Relaxed structures from a DFT study of interstitial Mn in ScAl7N8 (Cm)

They can include metastable forms and reference structures, such as a clean host or a free molecule. Learned potentials proposed many of the starting structures, and made any amorphous part.

A periodic cell (Al56MnN64Sc8, charge +4, atomic moments summing to 2.8 μB), relaxed in r2SCAN:
129
Lattice="-10.0372 -6.3218 -0.0035 10.0372 -6.3218 0.0035 0.0141 -6.3218 10.9645" pbc="T T T"
N -2.923 -9.488 0.007
Al 0.08 -9.491 0.019
N 2.103 -9.489 0.026
N -7.943 -6.334 0.013
Sc -0.065 -6.285 0.02
N 2.019 -6.299 0.014
Al 4.995 -6.253 0.002
N 2.017 -3.149 0.006
Sc 0.002 -0.055 0.024
N -2.981 -3.182 0.131
Al 2.587 -11.1 0.946
Al -2.439 -7.953 0.948
Al 7.314 -7.723 0.883
Al -3.341 -4.906 0.871
Al -2.428 -11.009 0.951
N -0.528 -11.004 0.973
N -0.542 -7.993 0.981
Al -7.46 -7.912 0.958
N -5.612 -7.858 1.01
Al 2.538 -7.845 0.962
N 4.459 -7.748 1
N -5.37 -4.879 0.966
N 4.424 -4.813 1.009
Al 2.564 -4.749 0.956
N -0.728 -1.807 1.031
N -0.489 -4.526 1.065
Mn -1.653 -3.329 1.741
N -3.053 -11.084 2.749
N 2.011 -11.055 2.749
Al 0.077 -11.037 2.745
N 6.978 -7.937 2.741
N -3.041 -4.686 2.729
Al 0.075 -14.184 2.798
Al -4.968 -11.072 2.755
Al 4.967 -11.076 2.836
N -8.105 -7.931 2.756
Al -4.955 -7.899 2.754
N -3.049 -7.876 2.753
Al 0.065 -7.944 2.753
N 1.974 -7.913 2.771
Al 5.012 -7.869 2.766
Al 0.162 -4.827 2.836
N 1.995 -4.729 2.788
N -0.752 -3.194 3.435
N -0.598 -9.496 3.542
N -5.63 -6.338 3.548
N 4.431 -6.315 3.565
Al 2.522 -12.654 3.667
Al -2.416 -12.613 3.682
N -0.505 -12.641 3.661
Al -7.408 -9.483 3.682
N -5.512 -9.477 3.671
Al -2.488 -9.486 3.652
Al 2.579 -9.474 3.685
N 4.532 -9.471 3.693
Al -2.397 -6.349 3.675
N -0.496 -6.343 3.677
Al 2.553 -6.335 3.679
Al 7.297 -9.451 3.857
N -2.934 -12.657 5.486
N 1.988 -12.652 5.499
Sc 5.021 -12.655 5.502
Sc -5.011 -12.643 5.505
Al 0.049 -12.649 5.535
N -7.999 -9.483 5.472
Al -4.961 -9.484 5.518
N -3.009 -9.483 5.505
Sc -0.007 -9.486 5.498
N 2.071 -9.489 5.49
N -2.938 -6.31 5.477
Al 0.056 -6.328 5.545
N 1.994 -6.323 5.507
Sc -0.022 -3.169 5.455
Al 4.988 -9.486 5.592
N 6.955 -9.483 5.618
Al 2.552 -14.243 6.433
Al -2.459 -11.078 6.438
Al 2.541 -11.062 6.441
Al -7.481 -11.047 6.424
Al -2.462 -7.892 6.439
Al 2.541 -7.915 6.441
Al -2.456 -14.196 6.473
N -0.571 -14.161 6.466
N -0.58 -11.169 6.48
Al 7.577 -11.095 6.472
N -5.598 -10.965 6.463
N 4.421 -10.994 6.492
N -5.598 -8.001 6.466
N 4.416 -7.986 6.489
N -0.584 -7.803 6.487
N -0.573 -4.816 6.473
N -3.073 -14.249 8.249
Al 0.044 -14.216 8.24
N 1.941 -14.206 8.24
Al -9.992 -11.075 8.239
N -8.095 -11.082 8.233
Al -4.992 -11.054 8.215
Al 0.038 -11.101 8.227
N 1.933 -11.074 8.25
Al 5.055 -11.054 8.241
Al -4.989 -7.907 8.217
Al 0.034 -7.88 8.229
N 1.927 -7.902 8.248
Al 5.057 -7.937 8.225
N -3.081 -11.055 8.266
N 6.967 -11.051 8.254
N -3.072 -7.922 8.276
N -5.641 -9.481 8.989
N 4.417 -9.489 9.038
Al -2.413 -15.809 9.148
Al 2.507 -15.805 9.082
Al -7.474 -12.653 9.108
N -5.569 -12.66 9.103
Al -2.509 -12.668 9.105
N -0.624 -12.654 9.052
Al 2.563 -12.641 9.14
N 4.481 -12.646 9.149
Al 7.542 -12.625 9.109
Al -2.433 -9.499 9.14
N -0.532 -9.49 9.149
Al 2.55 -9.487 9.095
N -0.603 -6.322 9.074
N -0.49 -15.808 9.159
Sc 4.849 -15.725 10.916
Al -5.079 -12.798 10.893
N -3.098 -12.765 10.927
N 6.971 -12.54 10.941
Al 0.179 -9.479 10.864
Sc 5.059 -9.504 10.962

A periodic cell (Al28MnN32Sc4, charge -1, atomic moments summing to 2 μB), relaxed in r2SCAN with forces of up to 0.17 eV/Å left:
65
Lattice="-5.0116 6.3218 5.4805 5.0116 6.3218 -5.4805 -5.0257 6.3218 -5.484" pbc="T T T"
Al 0.004 11.087 -8.199
N -0.816 12.635 -7.513
Al -2.693 12.669 -7.46
Al -2.527 9.524 -7.27
N -0.643 9.546 -7.349
Al -0.933 12.634 -5.64
N -2.927 12.662 -5.518
Al -4.987 15.888 -5.463
N -2.916 6.34 -5.439
Al 0.019 6.322 -5.411
Sc -4.983 6.369 -5.412
N 1.968 6.39 -5.402
Al -4.987 9.479 -5.418
N -3.075 9.479 -5.441
N 2.105 9.546 -5.425
Sc 0.017 9.6 -5.421
N -3.074 15.856 -5.438
Al -2.453 7.915 -4.518
N -0.581 7.865 -4.518
Al 2.561 7.971 -4.508
Al -2.653 11.039 -4.45
N -5.574 17.345 -4.474
N -5.605 8.03 -4.445
N -5.454 10.941 -4.394
N -0.787 11.157 -4.424
Al -2.645 14.3 -4.442
N -5.445 14.427 -4.412
Al 0.006 4.738 -2.765
N 1.882 4.715 -2.754
Al 0.021 7.963 -2.76
N -3.077 4.782 -2.686
Al -5.004 7.915 -2.661
N -3.06 7.948 -2.701
N 1.894 7.99 -2.737
Al 0.044 11.177 -2.744
Al -4.982 11.041 -2.61
N -3.103 11.099 -2.631
Al -4.986 14.29 -2.629
N -3.108 14.286 -2.605
N -0.522 6.354 -2.013
Al -2.442 3.22 -1.766
N -0.538 3.193 -1.775
Al -2.443 6.371 -1.81
Al -7.507 9.505 -1.774
N -5.632 9.471 -1.839
Al -2.391 9.537 -1.811
N -0.491 9.539 -1.839
Al -7.44 12.677 -1.785
N -5.537 12.671 -1.781
Al -2.508 12.683 -1.763
N -0.634 12.666 -1.829
Sc -0.169 6.355 0.025
N -2.769 9.627 -0.009
N -2.359 6.344 0.067
Sc -4.849 9.276 0.077
Mn -4.06 6.762 0.747
Al -2.32 4.721 1.029
Al -2.296 8.123 0.997
Al -7.445 11.083 0.959
N -5.573 11.093 0.957
Al -2.423 11.137 0.959
N -5.816 7.772 1.129
N -3.028 4.774 2.813
Al -5.014 7.896 2.823
N -3.046 7.934 2.834

A periodic cell (Al56MnN64Sc8, charge -1, atomic moments summing to 2 μB), relaxed in r2SCAN:
129
Lattice="-10.0372 -6.3218 -0.0035 10.0372 -6.3218 0.0035 0.0141 -6.3218 10.9645" pbc="T T T"
Sc -5.041 -9.451 0.001
N -2.954 -9.466 0.01
Al 0.023 -9.49 0.01
Al 5.023 -6.36 0.025
N -2.405 -6.333 0.046
Sc -0.167 -6.317 0.007
N 6.992 -6.272 0.003
Sc -4.844 -3.374 0.021
Mn -4.07 -5.866 0.73
Al -2.482 -11.033 0.934
Al 2.561 -7.906 0.911
N 4.457 -7.894 0.946
Al 7.608 -7.816 0.936
Al 2.512 -4.78 0.916
N -0.586 -10.988 0.98
Al 2.446 -11.007 0.996
N -0.497 -8.067 1.033
Al -7.607 -7.98 0.981
Al -2.363 -7.958 0.981
N -5.761 -7.85 0.999
N 4.415 -4.84 0.961
Al -2.316 -4.516 0.958
N -0.462 -4.549 1.025
N -0.521 -1.591 0.982
N -5.792 -4.895 1.094
N -3.088 -11.069 2.748
Al 5.044 -7.895 2.708
N 6.965 -7.87 2.747
Al -4.996 -7.835 2.706
Al 5.033 -4.751 2.724
Al 0.001 -14.221 2.767
N 1.868 -11.051 2.787
Al 5.024 -11.091 2.801
Al -0.024 -11.043 2.762
N -8.146 -7.912 2.781
N -3.074 -7.89 2.766
Al 0.069 -7.93 2.763
N 1.97 -7.925 2.756
N -3.062 -4.718 2.806
Al 0.07 -4.697 2.768
N 1.969 -4.718 2.763
N 4.403 -6.325 3.526
N -5.532 -9.464 3.64
Al -2.531 -9.479 3.648
N -0.649 -9.478 3.554
N -5.681 -6.333 3.595
Al -2.432 -6.306 3.646
N -0.507 -6.313 3.645
Al 2.523 -6.323 3.625
N -0.636 -3.142 3.556
Al -2.469 -12.632 3.664
N -0.557 -12.635 3.675
Al 2.483 -12.643 3.655
Al -7.442 -9.473 3.65
Al 2.58 -9.488 3.652
N 4.493 -9.482 3.663
Al 7.521 -9.454 3.666
Sc -0.005 -15.793 5.479
Sc 5.012 -12.658 5.505
N -2.975 -12.637 5.484
Al 0.014 -12.642 5.514
N 1.964 -12.65 5.504
N -7.97 -9.47 5.46
Al -4.992 -9.477 5.496
N -3.046 -9.482 5.495
Sc -0.014 -9.485 5.473
N 2.057 -9.503 5.46
Al 5.05 -9.493 5.496
N 6.992 -9.459 5.513
N -2.962 -6.314 5.467
Al 0.023 -6.313 5.491
N 1.986 -6.319 5.485
Sc 4.992 -6.32 5.475
Al -2.483 -14.192 6.441
Al 2.554 -14.24 6.43
Al -2.482 -11.073 6.426
Al 2.552 -11.058 6.417
Al 7.546 -11.067 6.414
Al -7.481 -11.028 6.395
N 4.419 -8.021 6.421
Al -2.49 -7.879 6.401
Al 2.544 -7.938 6.381
N -0.615 -7.799 6.427
N -0.615 -4.828 6.438
N -0.6 -14.133 6.464
N -0.598 -11.15 6.451
N -5.604 -10.955 6.452
N 4.434 -10.972 6.47
N -5.607 -8.008 6.484
N -3.119 -14.204 8.246
Al 0.046 -14.204 8.218
N 1.948 -14.233 8.233
Al -5.004 -11.072 8.245
Al 0.053 -11.086 8.199
N 1.952 -11.084 8.218
Al 5.03 -11.052 8.238
N -8.182 -11.022 8.17
N -3.084 -11.047 8.231
N 6.947 -11.03 8.236
Al 10.003 -11.044 8.198
N 1.851 -7.952 8.154
N -3.083 -7.902 8.21
Al -0.029 -7.905 8.178
Al 5.006 -7.932 8.184
Al -5 -7.949 8.255
Al -7.656 -12.654 8.897
N -5.81 -12.689 8.861
N -0.571 -12.639 8.957
N 4.372 -9.479 9.026
N -0.626 -6.319 8.997
Al -2.468 -15.771 9.144
N -0.558 -15.788 9.134
Al 2.527 -15.815 9.13
Al 2.555 -12.656 9.148
N 4.485 -12.654 9.14
Al -2.474 -12.62 9.143
Al 7.509 -12.633 9.115
N -5.636 -9.516 9.061
Al -2.415 -9.461 9.101
N -0.51 -9.489 9.095
Al 2.487 -9.491 9.099
Al -5.892 -12.686 10.737
N -7.871 -12.656 10.865
Sc -9.989 -12.609 10.912
N 1.96 -9.497 10.941
N -2.75 -9.314 10.912
N 1.95 -15.818 10.958
N 2.029 -12.666 10.957
Al 0.026 -9.436 10.952

A periodic cell (Al28MnN32Sc4, charge -1, atomic moments summing to 2 μB), relaxed in r2SCAN with forces of up to 0.36 eV/Å left:
65
Lattice="-5.0116 6.3218 5.4805 5.0116 6.3218 -5.4805 -5.0257 6.3218 -5.484" pbc="T T T"
Al 0.032 11.051 -8.093
N -0.687 9.452 -7.418
Al -2.543 9.485 -7.337
Al -2.534 12.65 -7.292
N -0.655 12.693 -7.339
Al -2.526 15.748 -7.18
N -2.915 6.352 -5.465
Al -4.975 9.424 -5.458
N 2.204 9.382 -5.479
N -3.06 9.498 -5.508
Sc 0.032 9.682 -5.489
N -3.101 12.646 -5.478
Al -0.1 12.638 -5.478
Sc -4.98 6.297 -5.43
N 1.972 6.32 -5.435
Al 0.025 6.358 -5.434
Al -5.02 15.804 -5.404
N -3.079 15.781 -5.387
Al -2.419 7.965 -4.609
N -0.545 7.885 -4.522
Al 2.565 7.858 -4.516
N -5.599 7.959 -4.48
Al -2.596 11.089 -4.509
Al -2.55 14.171 -4.511
N -5.631 14.295 -4.476
N -5.435 10.856 -4.362
N -0.759 11.22 -4.387
N -5.589 17.296 -4.422
N -3.043 4.767 -2.758
Al 0.025 4.769 -2.759
Al 0.055 7.952 -2.763
N -3.082 8.051 -2.849
N 1.912 4.76 -2.722
Al -5 7.93 -2.72
N 1.938 7.923 -2.709
Al -0.003 11.099 -2.699
Al -5.021 14.236 -2.707
N -3.113 14.214 -2.698
Al -4.924 11.034 -2.61
N -3.068 11.077 -2.648
Al -2.425 6.517 -2.056
N -0.57 6.377 -2.013
Al -2.395 3.096 -1.865
N -5.656 9.472 -1.867
N -0.616 12.666 -1.87
N -0.5 3.163 -1.84
Al -2.426 9.518 -1.8
N -0.523 9.491 -1.782
Al -7.451 12.649 -1.803
N -5.546 12.638 -1.802
Al -2.497 12.653 -1.793
Mn -3.117 5.003 -0.514
N -3.22 6.82 -0.295
Sc -0.191 6.257 0.01
N -2.919 9.581 0.023
Sc -4.981 9.432 0.05
Al -2.484 7.986 0.927
Al -7.47 11.078 0.933
N -5.693 7.801 1.029
Al -2.44 11.089 0.981
N -5.594 11.15 0.961
Al -2.245 4.399 1.338
Al -4.99 7.866 2.749
N -3.09 7.867 2.74
N -3.087 4.694 2.96

A periodic cell (Al28MnN32Sc4, charge -2, atomic moments summing to 1.1 μB), relaxed in r2SCAN with forces of up to 0.33 eV/Å left:
65
Lattice="-5.0116 6.3218 5.4805 5.0116 6.3218 -5.4805 -5.0257 6.3218 -5.484" pbc="T T T"
Al 0.088 11.034 -8.081
N -0.631 9.47 -7.335
N -0.53 12.643 -7.284
Al -2.435 12.651 -7.3
Al -2.551 15.806 -7.336
Al -2.513 9.437 -7.199
N 1.785 6.887 -5.81
N -3.105 6.33 -5.465
N 2.116 9.599 -5.453
N -2.9 12.68 -5.482
N -3.075 15.821 -5.509
Sc 0.055 9.413 -5.426
Al -5.01 9.485 -5.401
N -3.069 9.47 -5.398
Sc -4.965 12.615 -5.418
Al -4.992 15.747 -5.447
Al 2.542 7.991 -4.562
Al -2.437 11.089 -4.555
Al -2.401 14.297 -4.617
Al -2.55 7.862 -4.5
N -5.614 7.97 -4.479
N -0.561 11.143 -4.529
N -5.58 14.267 -4.466
N -0.687 7.795 -4.445
N -5.571 10.973 -4.41
N -5.427 17.174 -4.344
N -3.067 14.394 -2.859
N 1.915 7.866 -2.751
N -3.018 11.138 -2.785
Al 0.023 11.099 -2.757
Al 0.004 4.78 -2.701
Al -5.013 7.923 -2.703
N -3.103 7.932 -2.677
Al 0.016 7.864 -2.729
Al -4.984 14.247 -2.707
N 1.939 4.7 -2.552
N -3.067 4.773 -2.637
Al -4.957 11.042 -2.579
N -5.725 9.439 -1.95
N -0.557 12.712 -2.017
Al -2.411 12.865 -2.046
N -0.61 6.345 -1.858
N -5.675 12.697 -1.853
Al -2.416 3.211 -1.799
N -0.513 3.175 -1.779
Al -2.492 6.354 -1.784
Al -2.386 9.485 -1.816
N -0.482 9.485 -1.841
Al -7.548 12.652 -1.799
Mn -3.196 11.351 -0.591
Al -4.974 6.362 0.048
N -2.776 9.373 0.039
Sc -4.928 9.705 -0.03
Al -5.085 12.627 0.006
Sc -0.209 12.559 0.009
N -3.027 6.321 0.055
Al -2.422 4.776 0.994
N -5.549 7.875 0.961
Al -2.434 7.865 0.977
Al -7.609 11.089 0.976
N -5.779 11.22 1.11
Al -2.257 10.767 1.26
Al -4.943 7.96 2.71
N -3.102 4.764 2.762
N -3.064 7.921 2.781

A periodic cell (Al28MnN32Sc4, charge +4, net moment 3 μB), relaxed in HSE06:
65
Lattice="-5.0116 6.3218 5.4805 5.0116 6.3218 -5.4805 -5.0257 6.3218 -5.484" pbc="T T T"
Al 0.083 11.065 -8.184
N -0.729 9.417 -7.53
Al -2.459 12.637 -7.302
N -0.561 12.594 -7.34
Al -2.73 9.49 -7.097
Al -4.766 15.788 -5.564
Al -0.009 6.364 -5.451
N 1.943 6.392 -5.501
Sc -0.031 9.44 -5.509
N 2.041 9.458 -5.488
Al -0.093 12.471 -5.523
N -2.928 12.625 -5.451
N -2.862 15.79 -5.472
Al -5.044 9.464 -5.377
Sc -5.044 12.67 -5.44
Sc -5.039 18.884 -5.427
N -3.1 9.459 -5.334
N -0.609 7.829 -4.482
N -5.603 7.924 -4.493
Al -2.491 7.859 -4.471
Al 2.549 7.926 -4.528
N -5.607 10.996 -4.487
Al -2.498 11.045 -4.455
N -0.626 11.058 -4.479
Al -2.376 14.167 -4.536
N -5.721 17.114 -4.453
N -5.453 14.428 -4.417
N -3.061 4.694 -2.742
N 1.969 4.677 -2.73
Al 0.018 4.75 -2.694
Al -4.972 7.89 -2.73
N -3.068 7.885 -2.657
Al 0.038 7.861 -2.732
N 1.94 7.859 -2.726
Al -4.967 11.023 -2.732
Al 0.053 11.049 -2.738
Al -4.809 14.123 -2.656
N -2.946 14.212 -2.723
N -3.059 11.014 -2.638
N -5.619 9.458 -1.971
N -0.598 6.303 -1.884
Al -7.488 9.464 -1.907
N -0.57 12.607 -1.882
Al -2.396 3.156 -1.798
N -0.477 3.156 -1.78
Al -2.492 6.286 -1.832
Al -2.393 9.436 -1.778
N -0.48 9.459 -1.792
Al -7.429 12.61 -1.821
N -5.52 12.622 -1.814
Al -2.454 12.608 -1.825
N -3.136 6.171 -0.045
Sc -5.141 9.541 -0.047
N -7.983 12.629 0.006
N -2.941 9.421 0.16
Al -2.471 4.687 0.946
Al -3.324 7.699 0.88
Al -2.704 11.211 0.895
N -5.357 7.755 0.978
Al -7.418 11.099 0.955
N -5.532 11.184 1.011
Mn -1.613 9.275 1.739
N -3.01 7.943 2.73
N -3.061 4.751 2.753
Al -5.035 7.874 2.855

A periodic cell (Al28MnN32Sc4, charge +3, net moment 2 μB), relaxed in HSE06:
65
Lattice="-5.0116 6.3218 5.4805 5.0116 6.3218 -5.4805 -5.0257 6.3218 -5.484" pbc="T T T"
Al 0.141 11.105 -8.184
N -0.589 9.466 -7.527
Al -2.425 12.633 -7.304
N -0.521 12.618 -7.307
Al -3.157 9.466 -7.144
N -2.957 6.317 -5.479
Al -0.016 6.358 -5.472
N 1.935 6.414 -5.531
Sc -0.03 9.466 -5.537
N 2.076 9.466 -5.512
N -2.957 12.616 -5.479
Al -0.016 12.574 -5.472
Sc -5.02 12.659 -5.453
Al -4.921 15.788 -5.514
N -3.011 15.788 -5.474
Sc -5.02 18.917 -5.453
Al -5.074 9.466 -5.319
N -3.123 9.466 -5.337
Al -2.424 14.19 -4.572
N -0.596 7.836 -4.495
N -5.618 7.928 -4.468
Al -2.477 7.872 -4.489
Al 2.539 7.931 -4.531
N -5.618 11.004 -4.468
Al -2.477 11.061 -4.489
N -0.596 11.096 -4.496
N -5.684 14.359 -4.44
N -5.684 17.217 -4.44
Mn -6.712 15.788 -3.52
N -2.996 4.706 -2.755
N 1.98 4.699 -2.77
Al 0.006 4.796 -2.764
N -2.996 14.227 -2.755
Al -4.979 7.904 -2.71
N -3.066 7.9 -2.671
Al 0.047 7.882 -2.741
N 1.949 7.863 -2.726
Al -4.979 11.029 -2.71
N -3.067 11.033 -2.671
Al 0.047 11.051 -2.742
Al -4.871 14.149 -2.704
Al -2.47 6.296 -1.863
N -0.584 6.318 -1.906
Al -7.509 9.466 -1.86
N -5.624 9.466 -1.922
Al -2.47 12.636 -1.863
N -0.584 12.615 -1.906
Al -2.378 3.144 -1.829
N -0.349 3.144 -1.798
Al -2.399 9.466 -1.803
N -0.502 9.466 -1.81
Al -7.436 12.621 -1.824
N -5.533 12.637 -1.827
N -3.077 6.197 -0.05
Sc -5.002 9.466 -0.006
N -2.884 9.466 0.138
Al -2.609 7.688 0.837
Al -2.609 11.245 0.837
Al -2.472 4.68 0.95
Al -7.435 11.065 0.909
N -5.549 7.78 0.958
N -5.549 11.153 0.958
Al -5.005 7.815 2.716
N -3.032 7.912 2.71
N -3.063 4.747 2.755

A periodic cell (Al28MnN32Sc4, charge +2, net moment 1 μB), relaxed in HSE06:
65
Lattice="-5.0116 6.3218 5.4805 5.0116 6.3218 -5.4805 -5.0257 6.3218 -5.484" pbc="T T T"
Al 0.071 11.111 -8.182
N -0.679 9.493 -7.437
Al -2.434 12.661 -7.306
N -0.532 12.657 -7.304
Al -2.668 9.493 -7.097
Sc -5.013 6.31 -5.462
N -2.948 6.338 -5.475
Al -0.022 6.369 -5.463
N 1.931 6.438 -5.521
Sc 0.001 9.493 -5.496
N 2.07 9.493 -5.495
N -2.948 12.648 -5.475
Al -0.022 12.617 -5.463
Sc -5.013 12.677 -5.462
Al -4.926 15.815 -5.521
N -3.01 15.815 -5.474
Al -5.042 9.493 -5.405
N -3.096 9.493 -5.338
Al -2.476 7.89 -4.481
N -0.598 7.851 -4.489
N -5.605 7.975 -4.484
Al 2.552 7.957 -4.531
N -5.605 11.012 -4.484
Al -2.476 11.097 -4.481
N -0.598 11.136 -4.49
Al -2.436 14.221 -4.55
N -5.661 14.362 -4.476
N -5.661 17.269 -4.476
N -3.058 4.728 -2.747
N 1.992 4.724 -2.746
Al 0.04 4.765 -2.729
Al -4.982 7.934 -2.722
N -3.07 7.918 -2.676
Al 0.04 7.892 -2.737
N 1.945 7.894 -2.726
Al -4.982 11.053 -2.722
N -3.07 11.068 -2.676
Al 0.04 11.094 -2.737
Al -4.941 14.198 -2.701
N -3.058 14.259 -2.747
Al -2.484 6.307 -1.861
N -0.591 6.323 -1.914
Al -7.512 9.493 -1.858
N -5.629 9.493 -1.928
Al -2.484 12.68 -1.861
N -0.591 12.663 -1.914
Al -2.41 3.172 -1.83
N -0.48 3.171 -1.808
Al -2.41 9.493 -1.81
N -0.505 9.493 -1.824
Al -7.446 12.647 -1.825
N -5.544 12.651 -1.824
N -3.081 6.227 -0.04
Sc -5.011 9.493 -0.006
N -2.908 9.493 0.072
Al -2.602 7.732 0.837
Al -2.602 11.254 0.837
Al -2.459 4.708 0.95
Al -7.447 11.087 0.931
N -5.555 7.816 0.983
N -5.555 11.171 0.983
Mn -1.718 9.493 1.845
N -3.019 7.94 2.735
N -3.066 4.771 2.754
Al -4.972 7.9 2.752

A periodic cell (Al28MnN32Sc4, charge +1), relaxed in HSE06 with forces of up to 0.12 eV/Å left:
65
Lattice="-5.0116 6.3218 5.4805 5.0116 6.3218 -5.4805 -5.0257 6.3218 -5.484" pbc="T T T"
Al 0.042 11.085 -8.194
N -0.657 9.492 -7.378
Al -2.432 12.651 -7.311
N -0.53 12.657 -7.305
Al -2.616 9.494 -7.106
Sc -5.005 6.322 -5.472
N -2.938 6.335 -5.48
Al -0.023 6.364 -5.459
N 1.926 6.433 -5.516
Sc 0.013 9.493 -5.479
N 2.083 9.494 -5.487
Al -0.023 12.623 -5.46
Sc -5.005 12.666 -5.471
N -2.938 12.651 -5.48
Al -4.955 15.815 -5.497
N -3.023 15.816 -5.471
Al -5.043 9.493 -5.413
N -3.1 9.493 -5.344
N -0.596 7.846 -4.482
Al -2.472 7.888 -4.492
N -5.606 7.979 -4.482
Al 2.554 7.952 -4.525
N -5.605 11.007 -4.482
Al -2.472 11.099 -4.492
N -0.596 11.141 -4.481
Al -2.449 14.223 -4.546
N -5.639 14.319 -4.505
N -5.638 17.313 -4.504
N -3.073 4.725 -2.743
N 1.984 4.739 -2.737
Al 0.048 4.763 -2.733
Al -4.987 7.934 -2.721
N -3.076 7.919 -2.689
Al 0.034 7.887 -2.728
N 1.941 7.893 -2.719
Al -4.986 11.054 -2.722
N -3.074 11.066 -2.689
Al 0.034 11.1 -2.728
Al -4.968 14.223 -2.716
N -3.072 14.262 -2.743
Al -2.496 6.307 -1.862
N -0.605 6.316 -1.919
Al -7.52 9.493 -1.851
N -5.634 9.494 -1.919
Al -2.496 12.679 -1.862
N -0.604 12.671 -1.92
Al -2.42 3.172 -1.829
N -0.491 3.171 -1.812
Al -2.414 9.492 -1.813
N -0.507 9.493 -1.827
Al -7.443 12.658 -1.83
N -5.54 12.652 -1.824
N -3.086 6.231 -0.035
Sc -4.991 9.493 0.002
N -2.908 9.494 0.04
Al -2.562 7.745 0.84
Al -2.56 11.241 0.839
Al -7.459 11.086 0.936
Al -2.457 4.713 0.956
N -5.567 7.823 0.982
N -5.566 11.163 0.982
Mn -1.705 9.494 1.848
Al -4.963 7.902 2.746
N -3.026 7.926 2.743
N -3.07 4.772 2.762

A periodic cell (Al28MnN32Sc4, net moment 1 μB), relaxed in HSE06:
65
Lattice="-5.0116 6.3218 5.4805 5.0116 6.3218 -5.4805 -5.0257 6.3218 -5.484" pbc="T T T"
Al 0.023 11.037 -8.2
N -0.669 9.502 -7.413
Al -2.593 9.562 -7.388
N -0.531 12.634 -7.295
Al -2.441 12.655 -7.302
Al -2.517 15.794 -7.327
Mn -1.406 7.868 -6.348
N 2.007 6.337 -5.474
N -2.885 6.381 -5.524
Al -4.996 9.472 -5.473
N -3.04 9.481 -5.472
Sc 0.103 9.493 -5.459
N 2.162 9.467 -5.503
Sc -5.018 12.65 -5.458
N -2.958 12.653 -5.486
N -3.023 15.832 -5.468
Al 0.082 6.375 -5.442
Al -4.977 15.824 -5.438
Al -2.455 11.077 -4.552
Al -2.459 14.221 -4.556
Al 2.593 7.911 -4.536
N -5.557 7.97 -4.491
N -5.578 10.955 -4.513
N -0.592 11.166 -4.503
N -5.586 14.335 -4.496
N -5.582 17.325 -4.491
Al -2.536 7.935 -4.375
N -0.633 7.876 -4.382
N 1.919 4.811 -2.753
Al -4.974 11.021 -2.754
N -3.065 4.738 -2.733
Al 0.019 4.798 -2.742
Al -5.015 7.911 -2.704
Al 0.035 7.9 -2.691
N 1.953 7.888 -2.725
N -3.059 11.042 -2.728
Al -0.01 11.065 -2.749
Al -4.943 14.247 -2.738
N -3.047 14.242 -2.742
N -3.12 7.921 -2.625
Al -7.524 12.538 -1.961
N -0.489 3.169 -1.853
N -0.624 6.331 -1.898
N -5.651 9.48 -1.932
N -5.576 12.574 -1.932
Al -2.495 12.647 -1.853
N -0.605 12.647 -1.934
Al -2.403 3.162 -1.849
Al -2.506 6.314 -1.809
Al -2.429 9.499 -1.789
N -0.521 9.496 -1.786
Al -4.983 6.324 0.033
N -3.019 6.313 0.032
Sc -5.014 9.513 -0.005
N -2.947 9.507 0.018
Sc -9.981 12.647 -0.017
Al -2.426 4.71 0.922
Al -2.445 7.929 0.933
Al -7.447 11.11 0.93
Al -2.441 11.075 0.935
N -5.594 7.833 0.959
N -5.575 11.191 0.976
N -3.119 4.684 2.7
Al -4.988 7.884 2.717
N -3.092 7.886 2.713

A periodic cell (Al28MnN32Sc4, charge -2, net moment 1 μB), relaxed in HSE06 with forces of up to 0.15 eV/Å left:
65
Lattice="-5.0116 6.3218 5.4805 5.0116 6.3218 -5.4805 -5.0257 6.3218 -5.484" pbc="T T T"
Al 0.06 11.103 -8.323
Al -2.233 9.446 -7.565
N -0.413 9.481 -7.603
Al 2.496 9.483 -7.383
Al -2.449 12.629 -7.303
N -0.538 12.603 -7.294
Al -2.552 15.807 -7.269
Mn -4.185 9.638 -6.37
N -2.35 9.451 -5.644
N -2.913 6.341 -5.474
Al -0.014 6.316 -5.458
Sc -5 6.607 -5.485
Sc -0.187 9.489 -5.533
N 2.108 9.486 -5.461
Sc -4.955 12.284 -5.5
N -2.865 12.651 -5.487
Al -0.055 12.65 -5.459
Al -5.01 15.794 -5.454
N -3.056 15.811 -5.431
Al -2.409 7.91 -4.585
Al -2.491 11.029 -4.594
N -5.56 14.216 -4.6
Al -2.474 14.202 -4.557
N -5.561 17.384 -4.6
N -0.467 7.796 -4.437
Al 2.237 7.815 -4.432
N -0.5 11.169 -4.436
N -5.987 7.852 -4.214
N -6.029 11.14 -4.174
N -3.083 4.771 -2.761
N 1.988 4.753 -2.793
N -3.125 7.933 -2.777
Al -4.949 14.177 -2.848
N -3.082 14.198 -2.761
Al -0.019 4.823 -2.732
Al -5.044 7.913 -2.661
Al -5.034 11.06 -2.663
N -3.107 11.053 -2.734
Al -0.046 7.895 -2.632
N 1.82 7.889 -2.589
Al -0.061 11.087 -2.639
N -0.649 3.148 -2.097
Al -2.553 6.338 -1.85
N -0.706 6.349 -1.907
N -0.674 12.667 -1.898
N -5.654 9.483 -1.836
Al -2.493 9.486 -1.842
N -0.607 9.49 -1.797
Al -7.461 12.649 -1.818
Al -2.535 12.645 -1.847
N -5.55 12.686 -1.793
N -3.152 6.36 -0.035
N -2.936 9.475 -0.006
N -3.117 12.606 -0.02
Sc -5.001 9.489 0.084
Al -0.841 3.185 0.481
Al -2.404 7.863 0.86
Al -7.493 11.095 0.925
Al -2.414 11.076 0.875
N -5.61 7.804 0.972
N -5.618 11.18 0.973
Al -2.796 4.845 1.051
Al -4.985 7.855 2.727
N -3.019 7.86 2.675
N -3.21 4.757 2.904
